Relaxed structures from a DFT study of these cases:
- a Si vacancy with added 2 H near the interface of Si2N2O on Si(001)
- a Si vacancy near the interface of Si2N2O on Si(001)

They can include metastable forms and reference structures, such as a clean host or a free molecule. Learned potentials proposed many of the starting structures, and made any amorphous part.

A periodic cell (H10N50O25Si160, charge -1, net moment 1 μB), relaxed in r2SCAN:
245
Lattice="11.5491 0 0 0 11.5491 0 -0.0578 0.2343 28.0609" pbc="T T T"
O 7.335 7.482 0.108
N 11.366 0.225 0.172
N 3.546 3.264 0.339
Si 9.53 3.935 0.747
Si 6.56 11.48 0.69
Si 1.429 0.279 0.894
Si 5.126 3.679 0.941
Si 5.865 7.615 0.867
Si 1.375 7.696 0.898
Si 9.741 0.094 1.006
Si 10.494 7.792 0.998
Si 2.128 3.967 1.145
Si 1.929 9.752 2.022
Si 5.856 1.798 2.119
Si 9.643 5.871 2.108
Si 5.97 9.631 2.095
Si 5.593 5.695 2.199
Si 9.575 2.063 2.257
Si 9.785 9.662 2.257
Si 1.718 2.035 2.414
Si 1.952 5.93 2.368
Si 3.918 9.741 3.383
Si 3.849 1.903 3.501
Si 7.657 5.801 3.456
Si 7.669 1.979 3.599
Si 11.506 5.749 3.608
Si 7.804 9.603 3.564
Si 0.13 9.722 3.611
Si 11.408 2.022 3.749
Si 3.846 5.911 3.708
Si 3.866 3.866 4.887
Si 7.701 3.925 4.908
Si 0.027 7.746 4.915
Si 7.705 7.691 4.914
Si 3.894 7.882 4.923
Si 3.861 11.575 4.896
Si 7.731 11.564 4.913
Si 0.003 0.05 5.016
Si 11.514 3.925 5.06
Si 1.961 0.055 6.31
Si 1.963 3.881 6.287
Si 5.777 3.922 6.268
Si 9.575 3.92 6.344
Si 9.64 7.731 6.28
Si 1.958 7.772 6.282
Si 5.797 7.785 6.308
Si 5.793 11.591 6.267
Si 9.614 11.574 6.337
Si 5.799 1.992 7.624
Si 1.978 5.817 7.624
Si 1.96 1.982 7.665
Si 9.622 1.978 7.67
Si 5.771 5.83 7.656
Si 9.634 5.836 7.682
Si 9.61 9.645 7.676
Si 1.933 9.679 7.671
Si 5.792 9.701 7.677
Si 0.02 1.989 9.007
Si 3.885 2.008 9.01
Si 7.703 1.996 9.023
Si 0.049 5.785 8.99
Si 3.856 5.803 9.036
Si 7.705 5.844 9.023
Si 0.005 9.663 9.019
Si 3.862 9.693 9.043
Si 7.699 9.689 9.053
Si 0.033 7.702 10.335
Si 0.016 11.615 10.35
Si 3.864 0.11 10.382
Si 7.713 0.086 10.391
Si 0.063 3.889 10.414
Si 3.855 3.889 10.439
Si 7.748 3.92 10.395
Si 3.85 7.734 10.368
Si 7.682 7.752 10.393
Si 1.927 0.141 11.728
Si 5.786 0.104 11.746
Si 5.821 3.92 11.746
Si 1.931 7.727 11.726
Si 5.748 7.719 11.749
Si 9.657 7.704 11.674
Si 9.66 11.645 11.721
Si 9.681 3.89 11.778
Si 1.947 3.833 11.869
Si 1.921 9.724 12.967
Si 5.694 9.686 13.014
Si 9.681 9.656 12.953
Si 5.921 2.031 13.129
Si 1.91 5.833 13.145
Si 9.65 5.837 13.115
Si 9.755 1.966 13.172
Si 5.782 5.8 13.159
Si 1.914 1.912 13.29
H 4.706 2.087 13.99
Si 7.706 9.567 14.173
Si 0.033 9.818 14.332
Si 3.761 9.776 14.383
Si 7.841 1.962 14.518
Si 3.843 5.842 14.519
Si 7.731 5.753 14.502
Si -0.013 5.87 14.516
Si 0.01 2.064 14.726
Si 7.678 11.391 15.567
Si 7.651 7.776 15.687
Si 3.783 7.858 15.704
Si 0.017 7.963 15.695
Si 3.728 11.656 15.779
H 3.251 2.93 15.948
Si 7.932 3.874 15.967
Si 0.313 4.098 16.006
Si 11.47 11.519 15.985
Si 3.818 4.263 16.272
Si 5.763 10.802 16.756
Si 9.579 8.227 16.918
Si 5.707 8.306 16.947
Si 1.881 7.93 17.134
Si 5.932 3.692 17.196
Si 9.361 11.135 17.167
Si 1.921 11.162 17.245
Si 9.916 4.387 17.32
O 9.218 1.037 17.998
N 1.91 9.508 18.042
N 9.095 9.597 18.071
Si 2.77 5.043 18.22
N 1.707 6.449 18.15
N 5.955 2.236 18.329
H 10.075 3.386 18.412
O 5.47 7.443 18.36
Si 9.761 6.57 18.463
N 2.09 0.725 18.649
N 6.239 4.752 18.622
Si 6.103 0.504 18.655
O 2.133 3.59 18.78
N 8.255 7.136 19.129
Si 5.471 6.121 19.297
Si 8.765 1.519 19.461
Si 6.493 3.342 19.534
Si 8.293 8.841 19.469
N 4.846 11.082 19.503
Si 1.946 2.206 19.591
N 3.853 5.596 19.576
Si 1.05 6.657 19.742
N 10.966 7.103 19.689
Si 1.598 9.482 19.719
Si 3.324 0.18 19.767
N 7.433 0.499 19.858
N 8.108 3.051 19.985
H 7.937 6.653 19.963
O 6.823 9.362 19.983
O 0.028 9.741 20.075
O 10.034 1.238 20.449
N 1.998 7.975 20.425
N 3.373 1.699 20.5
Si 10.807 8.465 20.742
Si 5.478 9.975 20.69
N 2.518 10.557 20.704
N 1.35 5.355 20.754
O 6.119 6.447 20.811
N 0.784 2.552 20.936
O 5.62 3.293 20.922
N 9.192 8.838 20.962
Si 3.062 5.474 21.066
N 4.681 8.61 21.443
Si 4.202 2.753 21.466
Si 7.42 0.363 21.559
Si 10.804 2.134 21.559
Si 8.353 3.3 21.675
Si 1.335 3.975 21.746
O 9.968 3.538 21.782
N 3.085 3.937 21.777
Si 3.03 8.131 21.809
N 5.915 11.182 21.921
Si 5.847 7.451 22.086
H 7.638 4.469 22.167
O 11.47 8.237 22.22
N 3.118 6.539 22.413
Si 2.337 10.717 22.362
N 8.591 11.001 22.38
N 7.928 1.802 22.5
Si 8.621 9.309 22.487
N 7.122 8.46 22.749
O 1 11.449 22.837
N 2.503 9.187 23.047
O 3.501 11.584 23.046
N 4.867 2.108 23.075
Si 5.056 0.275 23.186
N 10.674 1.465 23.193
H 5.787 2.548 23.206
Si 9.058 0.76 23.4
N 0.773 4.306 23.365
N 5.379 6.377 23.463
H 6.793 8.661 23.694
Si 11.044 8.096 23.767
Si 0.725 1.128 23.863
N 2.08 2.211 23.932
Si 3.764 5.975 23.923
O 7.928 6.084 23.882
N 9.68 9.153 23.931
N 10.486 6.518 23.955
Si 3.699 2.608 24.321
Si 11.254 5.093 24.336
N 3.45 4.327 24.442
Si 6.507 5.989 24.623
Si 1.795 3.82 24.728
Si 2.119 9.33 24.699
H 6.566 11.096 24.704
N 5.639 11.519 24.726
Si 9.178 5.96 24.848
N 0.801 8.176 24.901
H 1.618 10.646 24.942
N 8.498 11.609 24.944
N 9.843 4.366 25.015
O 6.543 4.492 25.25
N 3.204 6.829 25.326
Si 9.193 10.067 25.301
O 0.541 0.741 25.43
N 0.808 5.365 25.723
Si 1.519 6.918 25.826
O 6.421 7.15 25.771
O 3.336 9.334 25.832
N 4.119 1.996 25.891
Si 5.48 1.001 26.079
O 8.061 9.227 26.135
N 6.891 2.008 26.2
O 8.898 6.71 26.26
O 10.409 10.518 26.287
Si 8.284 1.026 26.426
N 9.816 1.774 26.361
N 1.653 3.163 26.363
Si 9.77 3.47 26.46
Si 10.993 0.498 26.557
Si 6.899 3.676 26.633
Si 7.68 7.734 26.616
Si 3.522 7.931 26.642
Si 2.962 2.365 27.143
Si 0.844 4.365 27.272
N 8.393 3.931 27.39
N 1.977 7.532 27.379
O 5.491 11.667 27.443
O 5.791 4.276 27.599
H 10.033 8.167 27.646
N 10.807 4.052 27.683
O 4.687 7.987 27.727
O 2.461 0.936 27.777
N 8.168 0.298 28.03

A periodic cell (H10N50O25Si160, net moment 2 μB), relaxed in r2SCAN:
245
Lattice="11.5491 0 0 0 11.5491 0 -0.0578 0.2343 28.0609" pbc="T T T"
O 7.336 7.484 0.107
N 11.368 0.227 0.174
N 3.547 3.263 0.343
Si 9.531 3.937 0.746
Si 6.563 11.479 0.692
Si 1.431 0.277 0.894
Si 5.128 3.679 0.941
Si 5.868 7.616 0.869
Si 1.375 7.696 0.9
Si 9.742 0.094 1.008
Si 10.495 7.792 0.998
Si 2.13 3.966 1.148
Si 1.931 9.75 2.022
Si 5.859 1.797 2.119
Si 9.644 5.871 2.109
Si 5.974 9.63 2.098
Si 5.596 5.695 2.199
Si 9.577 2.063 2.256
Si 9.787 9.661 2.259
Si 1.721 2.032 2.415
Si 1.954 5.93 2.369
Si 3.921 9.738 3.383
Si 3.852 1.899 3.5
Si 7.659 5.798 3.457
Si 7.672 1.976 3.599
Si 11.508 5.746 3.606
Si 7.808 9.599 3.567
Si 0.132 9.719 3.611
Si 11.409 2.019 3.748
Si 3.849 5.908 3.708
Si 3.869 3.862 4.885
Si 7.703 3.922 4.907
Si 0.03 7.742 4.914
Si 7.71 7.687 4.917
Si 3.898 7.879 4.922
Si 3.864 11.572 4.895
Si 7.736 11.561 4.914
Si 0.007 0.047 5.014
Si 11.517 3.922 5.058
Si 1.966 3.876 6.285
Si 5.779 3.917 6.265
Si 9.579 3.916 6.34
Si 9.647 7.725 6.281
Si 1.962 7.767 6.28
Si 5.799 7.779 6.308
Si 1.964 11.601 6.308
Si 5.797 11.586 6.267
Si 9.62 11.57 6.335
Si 5.801 1.988 7.622
Si 1.982 5.811 7.622
Si 1.964 1.979 7.662
Si 9.627 1.975 7.667
Si 5.772 5.823 7.654
Si 9.642 5.827 7.683
Si 9.619 9.641 7.674
Si 1.938 9.674 7.666
Si 5.796 9.696 7.675
Si 0.024 1.984 9.004
Si 3.887 2.001 9.009
Si 7.707 1.991 9.016
Si 0.057 5.772 8.992
Si 3.858 5.792 9.035
Si 7.709 5.837 9.017
Si 0.013 9.659 9.019
Si 3.865 9.689 9.039
Si 7.706 9.684 9.046
Si 0.039 7.693 10.329
Si 0.025 11.613 10.348
Si 3.862 0.103 10.379
Si 0.081 3.875 10.421
Si 3.857 3.879 10.441
Si 7.75 3.915 10.389
Si 3.855 7.727 10.359
Si 7.686 7.745 10.385
Si 7.712 11.63 10.381
Si 1.93 0.142 11.733
Si 5.788 0.1 11.738
Si 5.826 3.912 11.742
Si 1.938 7.716 11.717
Si 5.754 7.717 11.738
Si 9.662 7.704 11.666
Si 9.66 11.63 11.704
Si 9.688 3.883 11.766
Si 1.962 3.791 11.891
Si 1.919 9.714 12.953
Si 5.701 9.682 13.001
Si 9.68 9.651 12.951
Si 5.927 2.024 13.124
Si 9.735 1.956 13.149
Si 1.947 5.816 13.129
Si 5.794 5.799 13.145
Si 9.642 5.83 13.101
Si 2.018 1.872 13.352
H 4.73 2.082 14.008
Si 7.706 9.565 14.169
Si 0.034 9.808 14.323
Si 3.762 9.77 14.357
Si 7.842 1.948 14.512
Si 7.731 5.761 14.502
Si 0.01 5.936 14.471
Si 3.867 5.862 14.516
Si 0.018 1.959 14.66
Si 7.677 11.387 15.566
Si 7.644 7.782 15.689
Si 3.784 7.873 15.703
Si 0.014 7.978 15.716
Si -0.028 4.048 15.821
Si 3.71 11.633 15.767
Si 7.886 3.864 15.948
H 3.119 3.028 15.969
Si 11.453 11.487 15.998
Si 3.828 4.299 16.281
Si 5.763 10.818 16.758
Si 9.566 8.226 16.925
Si 5.702 8.318 16.951
Si 1.887 7.937 17.138
Si 5.91 3.681 17.22
Si 9.345 11.132 17.175
Si 1.908 11.169 17.254
Si 9.815 4.384 17.389
O 9.211 1.037 17.999
N 1.916 9.517 18.041
N 1.702 6.443 18.143
N 9.087 9.592 18.075
N 5.944 2.24 18.337
Si 2.796 5.068 18.255
H 10.107 3.353 18.416
O 5.468 7.445 18.357
Si 9.753 6.586 18.487
N 2.086 0.737 18.642
N 6.238 4.752 18.623
Si 6.097 0.505 18.668
O 2.114 3.601 18.73
N 8.247 7.139 19.145
Si 5.486 6.132 19.306
Si 8.763 1.514 19.468
Si 6.494 3.343 19.545
Si 8.287 8.847 19.483
N 4.839 11.086 19.506
Si 1.945 2.224 19.58
N 3.865 5.605 19.591
Si 1.05 6.66 19.746
N 10.964 7.1 19.697
Si 1.598 9.488 19.722
Si 3.318 0.191 19.768
N 7.428 0.501 19.861
N 8.111 3.054 19.98
H 7.943 6.664 19.99
O 6.816 9.369 19.98
O 0.023 9.736 20.061
O 10.04 1.239 20.443
N 2.001 7.978 20.42
N 3.378 1.72 20.478
N 1.359 5.354 20.745
Si 5.473 9.98 20.698
N 2.507 10.57 20.701
O 6.128 6.457 20.815
Si 10.805 8.47 20.75
N 0.786 2.562 20.922
O 5.622 3.301 20.929
N 9.19 8.842 20.967
Si 3.065 5.48 21.081
N 4.679 8.612 21.443
Si 4.204 2.756 21.474
Si 7.418 0.367 21.567
Si 10.808 2.136 21.557
Si 8.359 3.305 21.677
O 9.974 3.542 21.768
N 3.086 3.94 21.776
Si 1.336 3.977 21.75
Si 3.029 8.136 21.815
N 5.912 11.187 21.922
Si 5.847 7.457 22.096
H 7.646 4.479 22.158
O 11.473 8.243 22.221
N 3.115 6.545 22.419
Si 2.33 10.723 22.364
N 8.594 11.007 22.378
N 7.931 1.808 22.497
Si 8.621 9.316 22.495
N 7.121 8.469 22.754
O 0.995 11.456 22.837
N 2.502 9.194 23.046
O 3.498 11.597 23.03
N 4.865 2.112 23.078
Si 5.053 0.278 23.191
N 10.675 1.473 23.19
H 5.785 2.553 23.212
Si 9.06 0.765 23.404
N 0.773 4.311 23.361
N 5.379 6.38 23.463
H 6.8 8.66 23.704
Si 11.045 8.1 23.771
Si 0.725 1.134 23.867
N 2.078 2.218 23.929
Si 3.766 5.979 23.932
O 7.926 6.086 23.879
N 9.682 9.159 23.932
N 10.485 6.522 23.951
Si 3.696 2.612 24.328
Si 11.253 5.097 24.334
N 3.45 4.331 24.44
Si 6.508 5.99 24.625
Si 1.794 3.83 24.733
Si 2.119 9.335 24.703
H 6.549 11.076 24.712
N 5.632 11.519 24.729
Si 9.177 5.963 24.846
N 0.803 8.179 24.901
H 1.621 10.653 24.94
N 8.499 11.614 24.942
N 9.843 4.369 25.011
O 6.543 4.493 25.248
N 3.206 6.834 25.329
Si 9.194 10.071 25.304
O 0.541 0.744 25.43
N 0.814 5.364 25.716
Si 1.521 6.92 25.827
O 6.421 7.153 25.77
O 3.336 9.337 25.834
N 4.119 1.997 25.892
Si 5.48 1.003 26.083
O 8.059 9.23 26.13
N 6.89 2.01 26.2
O 8.898 6.714 26.257
O 10.41 10.522 26.288
Si 8.285 1.03 26.427
N 9.817 1.777 26.36
N 1.656 3.165 26.364
Si 9.77 3.474 26.459
Si 10.994 0.501 26.56
Si 6.899 3.677 26.633
Si 7.68 7.737 26.616
Si 3.522 7.935 26.646
Si 2.963 2.365 27.147
Si 0.845 4.365 27.274
N 8.393 3.933 27.389
N 1.976 7.533 27.38
O 5.493 11.667 27.445
O 5.79 4.277 27.598
H 10.034 8.166 27.646
N 10.807 4.058 27.681
O 4.687 7.99 27.73
O 2.462 0.935 27.777
N 8.17 0.299 28.03

A periodic cell (H10N50O25Si160, charge +1, net moment 1 μB), relaxed in r2SCAN:
245
Lattice="11.5491 0 0 0 11.5491 0 -0.0578 0.2343 28.0609" pbc="T T T"
O 7.336 7.484 0.109
N 11.364 0.229 0.176
N 3.545 3.264 0.344
Si 9.527 3.939 0.743
Si 6.561 11.48 0.692
Si 1.428 0.279 0.895
Si 5.126 3.682 0.936
Si 5.867 7.618 0.868
Si 1.372 7.698 0.899
Si 9.74 0.096 1.008
Si 10.492 7.795 0.992
Si 2.128 3.969 1.148
Si 1.928 9.752 2.02
Si 5.857 1.8 2.114
Si 9.641 5.875 2.102
Si 5.972 9.631 2.095
Si 5.594 5.696 2.195
Si 9.574 2.067 2.253
Si 9.784 9.662 2.254
Si 1.719 2.035 2.413
Si 1.952 5.933 2.366
Si 7.657 5.801 3.449
Si 3.92 9.74 3.376
Si 3.851 1.901 3.494
Si 7.669 1.98 3.592
Si 11.505 5.748 3.599
Si 7.806 9.602 3.56
Si 0.129 9.72 3.606
Si 11.406 2.021 3.743
Si 3.847 5.911 3.702
Si 3.869 3.864 4.876
Si 7.701 3.926 4.897
Si 0.026 7.742 4.907
Si 7.707 7.69 4.906
Si 3.897 7.882 4.914
Si 3.863 11.574 4.887
Si 7.733 11.565 4.905
Si 0.003 0.049 5.006
Si 11.515 3.925 5.049
Si 1.962 0.053 6.296
Si 1.965 3.88 6.272
Si 5.779 3.922 6.255
Si 9.577 3.919 6.328
Si 9.641 7.727 6.27
Si 1.96 7.769 6.268
Si 5.799 7.784 6.297
Si 5.795 11.59 6.257
Si 9.616 11.572 6.325
Si 1.962 1.982 7.646
Si 5.802 1.992 7.609
Si 1.981 5.814 7.607
Si 5.773 5.828 7.641
Si 9.622 1.979 7.652
Si 9.632 5.829 7.67
Si 9.612 9.642 7.66
Si 1.936 9.676 7.653
Si 5.797 9.699 7.663
Si 0.021 1.989 8.983
Si 3.885 2.007 8.99
Si 7.705 1.995 9.007
Si 0.051 5.787 8.968
Si 3.858 5.803 9.017
Si 7.704 5.833 9.012
Si 0.008 9.656 8.999
Si 3.865 9.689 9.022
Si 7.705 9.683 9.036
Si 0.037 7.698 10.317
Si 3.858 7.732 10.347
Si 0.008 11.614 10.318
Si 3.873 0.107 10.354
Si 0.052 3.89 10.384
Si 3.863 3.888 10.415
Si 7.734 3.91 10.389
Si 7.69 7.744 10.372
Si 7.716 11.633 10.366
Si 1.926 0.124 11.682
Si 5.793 0.097 11.719
Si 5.808 3.905 11.75
Si 1.938 7.731 11.702
Si 5.76 7.705 11.72
Si 9.663 7.704 11.656
Si 9.661 11.633 11.697
Si 1.945 3.868 11.826
Si 9.681 3.892 11.757
Si 1.907 9.726 12.943
Si 9.686 9.652 12.939
Si 5.731 9.674 12.971
Si 5.903 2.004 13.125
Si 9.723 1.964 13.137
Si 1.942 5.845 13.131
Si 5.79 5.798 13.143
Si 9.637 5.835 13.095
Si 1.843 1.928 13.19
H 4.7 2.024 14.014
Si 7.719 9.554 14.163
Si 3.784 9.736 14.297
Si 0.032 9.811 14.323
Si 7.829 1.953 14.511
Si 7.729 5.751 14.496
Si 0.001 5.945 14.466
Si 3.865 5.863 14.516
Si -0.007 1.985 14.686
Si 7.718 11.383 15.548
Si 7.661 7.771 15.681
Si 3.785 7.877 15.712
Si 0.014 7.983 15.717
Si -0.031 4.073 15.838
H 3.099 3.037 15.944
Si 3.789 11.404 15.906
Si 7.881 3.863 15.953
Si 11.458 11.494 15.993
Si 3.821 4.297 16.284
Si 5.882 10.768 16.821
Si 9.57 8.224 16.932
Si 5.723 8.288 16.95
Si 1.879 7.939 17.145
Si 5.907 3.672 17.226
Si 9.357 11.132 17.189
Si 1.869 11.174 17.301
Si 9.806 4.386 17.401
O 9.204 1.033 18.005
N 1.899 9.522 18.049
N 1.699 6.447 18.145
N 9.087 9.594 18.074
N 5.944 2.229 18.34
Si 2.788 5.068 18.264
O 5.473 7.426 18.347
H 10.108 3.346 18.414
Si 9.753 6.587 18.498
N 6.232 4.742 18.624
Si 6.107 0.506 18.702
N 2.079 0.743 18.654
O 2.108 3.599 18.727
N 8.244 7.144 19.142
Si 5.484 6.122 19.312
Si 8.768 1.515 19.48
Si 8.285 8.85 19.492
N 4.836 11.087 19.508
Si 1.941 2.234 19.597
Si 6.494 3.337 19.552
N 3.861 5.604 19.59
N 10.962 7.102 19.702
Si 1.593 9.488 19.738
Si 3.318 0.195 19.783
Si 1.048 6.662 19.755
N 7.434 0.502 19.877
N 8.112 3.054 19.983
H 7.932 6.668 19.985
O 6.81 9.372 19.972
O 0.018 9.736 20.064
O 10.049 1.24 20.444
N 2.001 7.979 20.423
N 3.38 1.727 20.48
N 1.359 5.352 20.744
Si 5.473 9.978 20.708
N 2.504 10.573 20.707
O 6.128 6.454 20.814
Si 10.8 8.471 20.76
N 0.785 2.565 20.929
O 5.621 3.299 20.931
N 9.186 8.845 20.971
Si 3.064 5.481 21.086
N 4.678 8.608 21.442
Si 4.205 2.757 21.485
Si 7.419 0.368 21.583
Si 10.808 2.137 21.566
Si 8.358 3.307 21.684
O 9.973 3.543 21.768
N 3.085 3.941 21.777
Si 1.335 3.98 21.76
Si 3.029 8.135 21.823
N 5.91 11.189 21.925
Si 5.846 7.453 22.101
H 7.643 4.482 22.159
O 11.472 8.246 22.225
N 3.114 6.545 22.422
Si 2.327 10.725 22.374
N 8.597 11.008 22.385
N 7.933 1.81 22.503
Si 8.62 9.318 22.505
N 7.116 8.472 22.753
O 0.991 11.46 22.837
O 3.496 11.601 23.028
N 4.865 2.113 23.084
N 2.502 9.195 23.05
Si 5.051 0.279 23.199
N 10.675 1.476 23.196
H 5.784 2.555 23.223
Si 9.062 0.767 23.415
N 0.771 4.314 23.365
N 5.377 6.378 23.463
H 6.798 8.656 23.706
Si 11.043 8.1 23.778
Si 0.726 1.136 23.874
N 2.077 2.221 23.93
Si 3.765 5.98 23.937
O 7.924 6.089 23.876
N 9.679 9.159 23.936
N 10.483 6.523 23.951
Si 3.694 2.614 24.335
Si 11.251 5.099 24.338
N 3.449 4.332 24.442
Si 6.508 5.99 24.626
Si 1.792 3.833 24.738
Si 2.117 9.335 24.709
H 6.541 11.065 24.721
N 5.628 11.516 24.734
Si 9.174 5.964 24.846
N 0.802 8.18 24.904
H 1.62 10.656 24.937
N 8.497 11.613 24.947
N 9.84 4.37 25.01
O 6.544 4.491 25.244
N 3.205 6.837 25.329
Si 9.191 10.072 25.31
O 0.542 0.743 25.435
N 0.813 5.364 25.718
Si 1.52 6.92 25.83
O 6.418 7.153 25.769
O 3.334 9.34 25.837
N 4.117 1.997 25.896
Si 5.477 1.002 26.087
O 8.053 9.231 26.132
N 6.886 2.01 26.2
O 8.895 6.714 26.256
O 10.409 10.522 26.291
Si 8.282 1.032 26.431
N 9.815 1.777 26.359
N 1.653 3.165 26.366
Si 9.767 3.474 26.458
Si 10.992 0.502 26.563
Si 6.896 3.678 26.632
Si 7.677 7.737 26.617
Si 3.522 7.938 26.648
Si 2.96 2.365 27.15
Si 0.842 4.365 27.276
N 8.389 3.933 27.388
N 1.976 7.534 27.381
O 5.49 11.665 27.447
O 5.785 4.282 27.593
H 10.032 8.167 27.64
N 10.803 4.059 27.68
O 4.688 7.993 27.73
O 2.46 0.935 27.779
N 8.167 0.3 28.032

A periodic cell (H10N50O25Si160, charge -1, net moment 1 μB), relaxed in r2SCAN:
245
Lattice="11.5491 0 0 0 11.5491 0 -0.0578 0.2343 28.0609" pbc="T T T"
O 7.335 7.485 0.109
N 11.365 0.227 0.175
N 3.544 3.264 0.338
Si 9.527 3.936 0.748
Si 6.559 11.481 0.696
Si 1.428 0.279 0.899
Si 5.123 3.679 0.943
Si 5.865 7.617 0.872
Si 1.37 7.697 0.9
Si 9.739 0.096 1.011
Si 10.49 7.794 0.998
Si 2.127 3.968 1.147
Si 1.925 9.752 2.024
Si 5.854 1.8 2.122
Si 9.639 5.873 2.107
Si 5.966 9.634 2.095
Si 5.591 5.695 2.199
Si 9.572 2.067 2.258
Si 9.781 9.663 2.259
Si 1.716 2.037 2.417
Si 1.947 5.932 2.369
Si 3.915 9.745 3.384
Si 3.847 1.907 3.504
Si 7.652 5.805 3.453
Si 7.667 1.985 3.601
Si 11.501 5.753 3.608
Si 7.798 9.61 3.562
Si 0.125 9.725 3.614
Si 3.843 5.915 3.707
Si 11.404 2.027 3.75
Si 3.862 3.872 4.889
Si 7.697 3.933 4.909
Si 0.019 7.75 4.917
Si 7.696 7.698 4.908
Si 3.89 7.887 4.923
Si 3.857 11.579 4.898
Si 7.727 11.57 4.913
Si -0.001 0.055 5.016
Si 11.51 3.931 5.061
Si 1.957 0.061 6.311
Si 1.959 3.887 6.289
Si 5.774 3.929 6.269
Si 9.571 3.929 6.344
Si 9.625 7.742 6.272
Si 1.953 7.779 6.281
Si 5.791 7.791 6.309
Si 5.79 11.597 6.269
Si 9.61 11.58 6.336
Si 5.791 1.998 7.624
Si 1.972 5.827 7.623
Si 1.956 1.989 7.667
Si 9.618 1.985 7.668
Si 5.762 5.837 7.657
Si 9.622 5.853 7.675
Si 1.928 9.684 7.669
Si 5.786 9.707 7.679
Si 9.607 9.65 7.672
Si 0.012 1.998 9.005
Si 3.88 2.013 9.014
Si 7.698 2 9.019
Si 0.035 5.806 8.976
Si 3.848 5.806 9.039
Si 7.697 5.847 9.023
Si 0 9.677 9.018
Si 3.855 9.706 9.045
Si 7.697 9.696 9.05
Si 0.04 7.716 10.334
Si 0.031 11.623 10.349
Si 3.844 0.118 10.39
Si 7.705 0.092 10.39
Si 0.058 3.915 10.389
Si 3.831 3.894 10.443
Si 7.731 3.922 10.397
Si 3.848 7.742 10.363
Si 7.679 7.758 10.391
Si 5.777 0.108 11.743
Si 1.917 0.214 11.75
Si 5.803 3.908 11.75
Si 5.746 7.729 11.746
Si 9.659 7.716 11.667
Si 1.938 7.759 11.734
Si 9.663 11.643 11.703
Si 9.681 3.886 11.759
Si 1.909 3.809 11.857
Si 5.694 9.694 13.017
Si 9.688 9.663 12.953
Si 1.943 9.772 12.964
Si 5.908 2.022 13.142
Si 1.939 5.83 13.109
Si 5.787 5.801 13.144
Si 9.642 5.833 13.092
Si 9.748 1.963 13.159
Si 2.117 1.96 13.348
H 4.7 2.062 14.015
Si 7.712 9.565 14.169
Si 0.05 9.825 14.322
Si 3.774 9.826 14.402
Si 7.843 1.935 14.507
Si 7.733 5.752 14.492
Si 0.009 5.942 14.463
Si 3.857 5.867 14.511
Si 0.066 1.974 14.616
Si 7.684 11.376 15.578
Si 7.655 7.768 15.682
Si 3.796 7.882 15.695
Si 0.026 7.985 15.706
Si 3.797 0.149 15.821
Si -0.023 4.045 15.802
H 3.112 3.022 15.948
Si 7.888 3.853 15.939
Si 11.495 11.511 15.988
Si 3.828 4.288 16.266
Si 5.784 10.765 16.784
Si 9.579 8.225 16.916
Si 5.722 8.289 16.953
Si 1.9 7.931 17.133
Si 5.911 3.66 17.211
Si 9.377 11.131 17.165
Si 1.962 11.158 17.235
Si 9.822 4.38 17.371
O 9.223 1.029 18.004
N 1.922 9.501 18.045
N 1.711 6.432 18.142
N 9.105 9.59 18.073
Si 2.802 5.054 18.245
N 5.955 2.218 18.336
H 10.106 3.355 18.407
O 5.478 7.42 18.362
Si 9.76 6.581 18.474
N 2.094 0.722 18.649
N 6.24 4.731 18.623
Si 6.112 0.48 18.664
O 2.119 3.591 18.738
N 8.256 7.136 19.139
Si 5.491 6.109 19.306
Si 8.771 1.502 19.47
Si 6.499 3.323 19.54
Si 8.297 8.844 19.474
N 4.849 11.078 19.517
Si 1.952 2.208 19.577
N 3.869 5.588 19.592
Si 1.056 6.65 19.74
N 10.971 7.093 19.693
Si 1.604 9.478 19.718
Si 3.326 0.18 19.769
N 7.438 0.49 19.869
N 8.117 3.041 19.983
H 7.949 6.661 19.982
O 6.827 9.357 19.991
O 0.033 9.731 20.072
N 2.005 7.967 20.423
O 10.044 1.229 20.452
N 3.38 1.708 20.489
N 1.361 5.347 20.748
Si 10.812 8.46 20.746
Si 5.481 9.97 20.7
N 2.518 10.555 20.704
O 6.133 6.438 20.819
N 0.791 2.552 20.927
O 5.629 3.284 20.929
N 9.198 8.835 20.965
Si 3.067 5.471 21.079
N 4.686 8.601 21.447
Si 4.208 2.748 21.472
Si 7.423 0.358 21.57
Si 10.813 2.129 21.559
Si 8.361 3.294 21.676
Si 1.34 3.969 21.748
O 9.976 3.533 21.775
N 3.091 3.933 21.781
Si 3.033 8.127 21.812
N 5.92 11.174 21.932
Si 5.853 7.445 22.092
H 7.648 4.468 22.16
O 11.475 8.229 22.221
N 3.118 6.537 22.42
Si 2.336 10.714 22.363
N 8.6 10.998 22.383
N 7.934 1.8 22.504
Si 8.627 9.307 22.491
N 7.128 8.456 22.753
O 1.001 11.447 22.838
N 2.505 9.185 23.047
O 3.501 11.585 23.04
N 4.869 2.104 23.08
Si 5.057 0.27 23.193
N 10.68 1.465 23.194
H 5.789 2.543 23.212
Si 9.065 0.758 23.405
N 0.775 4.304 23.363
N 5.381 6.372 23.465
H 6.808 8.647 23.703
Si 11.048 8.091 23.77
Si 0.729 1.125 23.868
N 2.081 2.21 23.932
Si 3.767 5.973 23.93
O 7.928 6.077 23.883
N 9.685 9.151 23.933
N 10.486 6.515 23.954
Si 3.699 2.606 24.327
Si 11.255 5.089 24.335
N 3.451 4.325 24.444
Si 6.509 5.984 24.626
Si 1.795 3.82 24.732
Si 2.121 9.326 24.7
H 6.558 11.083 24.713
N 5.634 11.512 24.734
Si 9.179 5.956 24.849
N 0.804 8.172 24.901
H 1.62 10.643 24.94
N 8.5 11.606 24.945
N 9.844 4.362 25.013
O 6.541 4.487 25.25
N 3.207 6.827 25.33
Si 9.196 10.064 25.304
O 0.542 0.736 25.432
N 0.812 5.361 25.72
Si 1.521 6.914 25.829
O 6.423 7.146 25.771
O 3.338 9.331 25.832
N 4.118 1.993 25.894
Si 5.479 0.999 26.084
O 8.06 9.224 26.13
N 6.89 2.005 26.198
O 8.899 6.707 26.26
O 10.411 10.516 26.289
Si 8.284 1.024 26.428
N 9.816 1.772 26.359
N 1.651 3.16 26.364
Si 9.769 3.468 26.46
Si 10.993 0.497 26.562
Si 6.897 3.672 26.635
Si 7.681 7.732 26.619
Si 3.522 7.93 26.646
Si 2.96 2.363 27.147
Si 0.843 4.362 27.275
N 8.392 3.929 27.388
N 1.976 7.531 27.38
O 5.489 11.668 27.447
O 5.788 4.271 27.598
H 10.027 8.172 27.646
N 10.805 4.053 27.682
O 4.688 7.987 27.728
O 2.459 0.934 27.779
N 8.166 0.298 28.031
